Calculated properties

Within r2SCAN+rVV10, KNbTe2 in P-6m2 is found to have a net magnetic moment μ of 0.00 μB/atom.